Simulation summary

Formula; Case; Functional; Result
aqueous [Ni(C3H6NO3)(H2O)4]⁺; "octahedral, triplet, ligand bound by 1 amine N and 1 carboxyl O, protonated at alcohol O; ligand, in any protonation state: L-serinate"; ωB97M-V/SMD//B3LYP-D4 with no outer waters; "Ni–O(carboxy) WBI 0.20; Ni–ligand Wiberg bond order (amine N donor) 0.23; minimum nickel–water Wiberg bond index 0.15; highest Wiberg bond index (WBI) between Ni and a coordinated water molecule 0.17"
aqueous-phase [Ni(C₈H₄O₄)(H₂O)₅]; "octahedral, triplet, ligand bound by 1 carboxyl O; ligand, in any protonation state: phthalate"; ωB97M-V/SMD//B3LYP-D4 with no outer waters; "Ni–O(carboxy) WBI 0.20; minimum nickel–water Wiberg bond index 0.15; highest Wiberg bond index (WBI) between Ni and a coordinated water molecule 0.17"